compound & space group & system & functional & remark & result & experimental value \\
\hline
Au$_{2}$BiIn$_{2}$Sn & R3m, no. 160 & - & DFT-LDA & - & near-Fermi-level density of states (DOS, window half-width ≈ 0.4 eV) 0.415 states/eV per atom & - \\
CoNiSi$_{2}$Zr$_{2}$ & Pmc2$_{1}$, no. 26 & - & GGA-PBEsol & - & E$_{form}$ -0.95 eV per atom & - \\
L11 PdAg & R-3m & neutral Ag-on-Pd antisite, 32-atom cell, Pd-rich & r²SCAN & - & formation enthalpy 0.19 eV & - \\
Ge$_{8}$SiSn$_{3}$ & Pmm2, no. 25 & point defect Vac$_\text{Sn}^{0}$ (next to 4 Ge), 24-atom cell & LAK & - & calculated HOMO-LUMO gap 0.000 eV & - \\
AuSnBi & P3m1 & - & GGA-PBEsol & - & bulk modulus B$_{0}$ 57 GPa & - \\
(100)-oriented AsClNbO$_{5}$Rb surface & P4/nmm, no. 129 & 10.0 Å film & HSE03 & - & calculated band-gap energy 4.34 eV & - \\
rhombohedral BiFeO$_{3}$ & - & point defect Cr$_\text{Bi}$, 1 in 8 & mBEEF & - & cell spin magnetic moment 3 Bohr magnetons; largest on-site spin moment 3.975 Bohr magnetons & - \\
YIrPtSi2 & P4/nmm & (100) surface, 10.2 Å film & optB88-vdW & - & near-Fermi-level density of states (DOS, window half-width ≈ 0.2 eV) 0.464 states/eV per atom & - \\
AgAl$_{4}$Co$_{2}$Ni & Cmmm, no. 65 & point defect Al$_\text{Ni}^{0}$, 32-atom cell & DFT-LDA & - & near-Fermi-level density of states (DOS, window half-width ≈ 0.4 eV) 0.486 states/eV per atom & - \\
KMnCl3 & P4/mbm & - & GGA-PBEsol & not the ground state & elastic constant C$_{44}$ 16.98 GPa; largest on-site spin moment 4.441 Bohr magnetons; Voigt-Reuss-Hill Poisson ratio ν$_{VRH}$ 0.301; aggregate compressional wave velocity V$_{P}$ 4.596 km s⁻¹; S-wave velocity of the polycrystalline material 2.450 km s⁻¹; elastic Debye temperature θ$_{D}$ 282.8 K & KMnCl3 (orthorhombic, Pnma): ordered moment = 3.78 μB (for Mn, 1.4 K) \\
(110)-oriented Mo$_{3}$TaTi$_{2}$ surface & P4mm, no. 99 & 6.7 Å film & HSE & - & near-Fermi-level density of states (DOS, window half-width ≈ 0.2 eV) 0.626 states/eV per atom & - \\
C$_{5}$Mo$_{2}$Si$_{2}$Ti & P3m1, no. 156 & - & HISS & - & near-Fermi-level density of states (DOS, window half-width ≈ 0.4 eV) 0.324 states/eV per atom & - \\
(100)-oriented BaIn$_{3}$Pt surface & P4/nmm, no. 129 & 7.2 Å film & r²SCAN & - & surface energy 0.74 J m-2 & - \\
S$_{3}$SeSnTi & Cm, no. 8 & freestanding sheet, 2 layers & HSE06+D3(BJ) & doubtful & VBM depth below vacuum 6.69 eV & - \\
InMgRhZr & F-43m, no. 216 & - & r²SCAN & - & directionally averaged hole effective mass (harmonic mean) 0.747 mₑ & - \\
Pd$_{5}$Si & Cmcm, no. 63 & - & GGA-PBEsol & - & near-Fermi-level density of states (DOS, window half-width ≈ 0.4 eV) 0.708 states/eV per atom & - \\
1T-ZrTe2 & P-3m1 & Re substituting for Zr, 1 in 9 & rVV10 & doubtful & cell spin magnetic moment 1.403 Bohr magnetons & - \\
(001)-oriented PdRu$_{5}$Zr$_{6}$ surface & Immm, no. 71 & 13.8 Å film & HSE & - & electron work function 4.12 eV & - \\
FeSi$_{2}$ & Cmce, no. 64 & point defect Be$_\text{Si}$ (site 1 of 2), 3.12% Be & GGA-PBEsol & - & largest on-site spin moment 0.015 Bohr magnetons & - \\
Cl$_{2}$IK & C2/c, no. 15 & point defect Vac$_\text{Cl}^{0}$, 32-atom cell & HSE12 & - & calculated HOMO-LUMO gap 2.417 eV; cell spin magnetic moment 1 Bohr magnetons; largest on-site spin moment 0.486 Bohr magnetons & - \\
PtAgCu5Al & R3m & Mg substituting for Ag, 1 in 4 & r²SCAN & - & substitutional energy -1.13 eV & - \\
Co$_{4}$Ni$_{2}$Ru & I4mm, no. 107 & - & r²SCAN & - & near-Fermi-level density of states (DOS, window half-width ≈ 0.2 eV) 0.952 states/eV per atom; electron spin polarization in an energy window around E$_{F}$ -47.49 %; largest on-site spin moment 1.974 Bohr magnetons & - \\
(11-20)-oriented NiTe surface & R3m, no. 160 & 10.3 Å film & GGA-PBEsol & - & surface energy 0.66 J m-2 & - \\
NV$_{2}$Zn & P6$_{3}$/mmc, no. 194 & - & r²SCAN & - & near-Fermi-level density of states (DOS, window half-width ≈ 0.4 eV) 0.643 states/eV per atom & - \\
(100)-oriented AuCuZr surface & I4mm, no. 107 & 5.1 Å film & r²SCAN & - & electron work function 4.09 eV & - \\
HfRh3Ge2 & P63/mmc & (10-10) surface, 11.0 Å film & r²SCAN & - & near-Fermi-level density of states (DOS, window half-width ≈ 0.2 eV) 0.369 states/eV per atom & - \\
MgGeP2 & Fdd2 & - & r²SCAN & - & median optical transition energy 4.707 eV & - \\
HfZrPd2Cu2Al2 & P-4m2 & - & HSEsol & - & near-Fermi-level density of states (DOS, window half-width ≈ 0.4 eV) 0.309 states/eV per atom & - \\
CuZnTe2 & P3m1 & (11-20) surface, 4.1 Å film & r²SCAN+rVV10 & - & calculated band-gap energy 0.00 eV & - \\
(110)-oriented Al$_{5}$Co$_{4}$Zn surface & P4/mmm, no. 123 & 8.0 Å film & BEEF-vdW & - & near-Fermi-level density of states (DOS, window half-width ≈ 0.2 eV) 0.637 states/eV per atom & - \\
(100)-oriented Fe$_{5}$Sn surface & C2/m, no. 12 & 14.3 Å film & HSE12s & - & calculated band-gap energy 0.00 eV & - \\
C$_{3}$Cr$_{2}$La$_{2}$ & C2/m, no. 12 & point defect Vac$_\text{La}^{0}$, 28-atom cell, from the pure elements & r²SCAN & - & formation enthalpy 2.47 eV & - \\